DFT results

Crystal	Symmetry	Method	Formation energy [eV/atom]
Fe10Zn3Al3C2	Pmm2, no. 25	PBE	-0.11